crystal & space group & system & method & remark & result \\
\hline
Cd$_8$STe$_7$ & Amm2 & neutral sulfur-on-tellurium antisite (S$_{\mathrm{Te}}$) (site 2 of 4), 32-atom supercell & r2SCAN meta-GGA & - & mean outward shift of the defect site's first shell of neighbours -0.210 Å; largest shift of a host atom 0.221 Å \\
Ba$_2$AgSbO$_6$ & I4/m & (100) facet, 11.2 Å thin film & r2SCAN meta-GGA & - & ionization energy 5.80 eV \\
Ta$_2$TiC$_3$ & Pmmm & neutral tantalum-on-titanium antisite (Ta$_{\mathrm{Ti}}$), 48-atom supercell & r2SCAN meta-GGA & - & density of states within about 0.4 eV of the Fermi level 0.303 states/eV per atom \\
HfCo$_2$P$_2$ & P$\bar{3}$m1 & (11$\bar{2}$0) facet, 12.7 Å thin film & r2SCAN meta-GGA & - & mean distance to the nearest neighbour 2.239 Å; distance between the film's outermost nuclei 11.13 Å; shortest distance between two atoms 2.095 Å \\
NbAu$_2$Ag & R3m & - & N12 & doubtful: it includes the strain energy of another functional's geometry & formation energy 0.00 eV per atom \\
Ti2FeAl3 & P63/mmc & (10-10) surface, 8.7 Å film & HSE06 hybrid DFT & doubtful & work function 4.12 eV \\
Ta4WC5 & I4/mmm & - & DFT (PBEsol) & - & computed band gap 0.00 eV \\
Na$_2$ThP$_2$ & P$\bar{3}$m1 & - & r2SCAN meta-GGA & - & lattice constant a 4.386 Å; lattice constant c 7.378 Å \\
Pt$_4$Au & I4/m & - & DFT (PBEsol) & - & formation energy 0.05 eV per atom \\
Y3AuZn2Al3 & P-62m & - & r2SCAN meta-GGA & - & computed band gap 0.00 eV \\
Ir$_4$CuAl$_5$ & P4/mmm & - & OFR2 & - & density of states within about 0.2 eV of the Fermi level 0.199 states/eV per atom \\
ZrSn$_2$S$_5$Se & Cm & - & rVV10 & - & shear modulus (Hill average) 18.11 GPa; Young's modulus (Hill average) 46.20 GPa; Poisson's ratio (Hill average) 0.275 \\
Cs$_2$CdAsH & P2$_1$/m & (010) facet, 6.7 Å thin film & r2SCAN meta-GGA & - & electron affinity 1.28 eV \\
Sc$_3$RhIn$_3$Sn$_2$ & P$\bar{6}$2m & - & DFT (PBEsol) & - & bulk modulus 85 GPa \\
PtSiS & Pca2$_1$ & (100) facet, 5.8 Å thin film & DFT (PBEsol) & doubtful & computed band gap 1.49 eV \\
MgZnSi2Sb2As2 & C2 & - & r2SCAN meta-GGA & - & transverse speed of sound in a polycrystal 2.707 km/s; elastic Debye temperature 304.7 K \\
Sr$_2$PtPd$_3$Ga$_4$ & P$\bar{4}$m2 & neutral platinum-on-gallium antisite (Pt$_{\mathrm{Ga}}$) (site 1 of 3), 30-site supercell, all Δμ = 0 relative to the elemental phases & r2SCAN meta-GGA & - & formation energy 0.29 eV \\
Fe2Pt2Cu5Ni & Pm & - & DFT (PBEsol) & - & formation energy 0.02 eV per atom \\
TaNbMoMn & F$\bar{4}$3m & (110) facet, 4.4 Å thin film & r2SCAN meta-GGA & - & surface energy 2.80 J/m² \\
La$_2$Ni$_2$Ga & P4/mbm & - & HSE06 hybrid DFT & - & density of states within about 0.4 eV of the Fermi level 0.536 states/eV per atom \\
MgCu$_2$GeSe$_4$ & I$\bar{4}$2m & - & r²SCAN+D3(BJ) & - & hole mass (harmonic mean over directions) 0.272 m_e \\
stannite Cu$_2$HgGeS$_4$ & I$\bar{4}$2m & tellurium-for-sulfur substitution (Te$_{\mathrm{S}}$), substituted fraction x = 1/16 & r2SCAN meta-GGA & - & substitution energy 0.88 eV \\
HfSi$_2$ & - & (0001)-cut slab, about 11 Å thick, with vanadium in place of the outermost hafnium & DFT (PBEsol) & - & mean distance to the nearest neighbour 2.519 Å; height between the outermost atoms 8.859 Å; distance from a replaced site to the nearest atom of the rest of the film 2.437 Å \\
Ba$_2$SrSeO$_6$ & Fm$\bar{3}$m & (110) facet, 8.8 Å thin film & r2SCAN meta-GGA & - & surface energy 1.26 J/m² \\
Sb6S4Te5 & Cm & sheet, 2 layers & rVV10 & doubtful & electron affinity 4.66 eV \\
Mg2AgGaS4 & I-42m & - & r²SCAN+rVV10 & - & volume 21.8 Å³ per atom \\
Ru$_2$NiCu & P4/mmm & (110) facet, 7.2 Å thin film & DFT (PBEsol) & - & work function 5.04 eV \\
Pb$_2$SnSSe$_2$ & Imm2 & (100) facet, 8.4 Å thin film & SCAN & - & electron affinity 3.49 eV \\
RbKAuP & P2$_1$/m & lead-for-gold substitution (Pb$_{\mathrm{Au}}$), substituted fraction x = 1/8 & PET-MAD-S 1.6 (machine-learned potential) & - & substitution energy 1.51 eV \\
SiSbTe3 & R-3 & sheet, 1 layer & rVV10 & - & formation energy 0.01 eV per atom \\
Mn$_2$Pd$_6$Ag & C2/m & - & DFT (PBEsol) & not the ground state & bulk modulus 169 GPa \\
Cd3S2Te & P3m1 & neutral S vacancy (site 1 of 2), 24-atom cell & r2SCAN meta-GGA & - & computed widest gap near the Fermi level 0.543 eV; computed gap between filled and empty levels 0.543 eV \\